DFT results

compound  case  method  remark  result
bilayer of MoSiGeN4 (N-Si-N-Mo-N-Ge-N from the bottom) in AbBcBbA CbBaBbC stacking  stacking notation starts at the bottom, capitals mark anions  HSE06 on r2SCAN+rVV10 geometries  not checked against measurements  valence band maximum relative to the vacuum above (at Γ) -6.181 eV; share of the valence band maximum on layer 1 from the bottom 1 %; share of the valence band maximum on layer 2 from the bottom 99 %; conduction band minimum relative to the vacuum above (at K) -4.811 eV; share of the conduction band minimum on layer 1 from the bottom 100 %; share of the conduction band minimum on layer 2 from the bottom 0.00 %
bilayer of GaSe-type GaInS2 (S-In-Ga-S from the bottom) on GaSe in AbbA BccB stacking  sites labeled bottom to top, uppercase for anions and lowercase for cations, strained to the same lattice parameter  rev-vdW-DF2  not checked against measurements  valence band maximum relative to the vacuum above -5.670 eV; conduction band minimum relative to the vacuum above -4.615 eV